{"compound": "Cu4Ti3S6", "space_group": "P21/m", "system": "double counting: fixed, bands: r2scan, kelvin: 600", "method": "r2SCAN+DMFT at 600 K with a fixed double counting", "proportion of states on the magnetic ions at the poorer edge of the DMFT band gap, defined as 0 if the gap is absent or set by a broad band [%]": 0.00}
{"compound": "SnGaCa2N3", "space_group": "Pnma, orthorhombic", "method": "r²SCAN", "calculated smallest direct band-gap energy E_g,dir [eV]": 1.33}
{"compound": "ScZrN", "space_group": "P3m1", "method": "r²SCAN", "average volume per atom [Å³ per atom]": 15}
{"compound": "RuW2C", "space_group": "P-6m2, hexagonal", "method": "r²SCAN", "ΔH_f [eV/atom]": 0.0}
{"compound": "Ca2MoO4", "space_group": "Pbam", "method": "r²SCAN", "D_calc [g cm⁻³]": 4.50, "E_coh per atom [eV/atom]": 5.78}
{"compound": "Cd2FeOsO6", "space_group": "P21/c", "method": "r2SCAN+U", "calculated smallest direct band-gap energy E_g,dir [eV]": 1.12}
{"compound": "RhMn2Ti", "space_group": "F-43m, cubic", "method": "r²SCAN", "ΔH_f [eV/atom]": -0.4}
{"compound": "C21N(0 0 1) surface", "space_group": "P-1, triclinic", "method": "r2SCAN+rVV10", "electron work function [eV]": 3.5}
{"compound": "GaIr8Ti3(0 0 1) surface", "space_group": "P4/mmm, tetragonal", "method": "r²SCAN", "surface energy [J/m2]": 2.6}
{"compound": "NbP2Se7", "space_group": "C2/m, monoclinic", "system": "NSP calculation", "method": "r2SCAN+rVV10", "ΔH_f [eV/atom]": -0.3}
{"compound": "Nb11MnO12", "space_group": "I4/mmm, tetragonal", "method": "r²SCAN", "ΔH_f [eV/atom]": -2.2}
{"compound": "Ga2BeTe2", "space_group": "P-3m1, trigonal", "method": "r2SCAN+rVV10", "D_calc [g cm⁻³]": 5.37, "energy relative to the most stable decomposition products [meV per atom]": 53, "E_coh per atom [eV/atom]": 3.29, "DOS(E_F) [per eV per atom]": 0.07}